O vacancy with added 2 H near the interface of HfO2 on Si(001), 0.3 Å into the amorphous HfO2 from interface 1, the upper (001) face of Si against HfO2
functional: DFT (r2SCAN)
remark: one site in one model; the defect moves or rebonds away from this site; a nearby site is lower; the passivant doesn't stay bonded at the defect; its depth differs with its charge; not checked against measurements
binding energy (positive if bound) relative to 2 separate atoms of interstitial H 6.9 Å into the amorphous HfO2 (Fermi level at the VBM of Si): 0.43 eV